First-principles data

## Bi₂Ga₄NiPa₂ in I4/mmm
r²SCAN results
enthalpy of formation: -0.33 eV atom⁻¹